Calculated properties

Compound, System, Functional, Mean C–Pt bond distance between adsorbate and surface [Å], Mean Q_Bader of a molecule's largest adsorbed fragment [e], Change in the cell's dipole moment from the uninhibited surface (positive if its positive end points outward) [e Å]
clean Pt(111) surface, "inhibitor layer of 3-hexyne (bound by hexyne → C6H9* + ½ H2), 1.67 nm² cell, 0.6 molecules per nm²", r2SCAN+rVV10, 2.09, 0.02, 0.70